| Crystal | Case | Functional | Ta-F distance at the transition state (a bond that the reaction forms) [Å] | Lower bound on the transition state's imaginary frequency [cm-1] |
|---|---|---|---|---|
| Ta(110) with 3.3 F per nm² on its terrace | etch step *TaO + *F → TaOF(g) (the Ta is an adatom, and takes F from the terrace), 1.23 nm² cell | r²SCAN+rVV10 | 2.72 | 83 |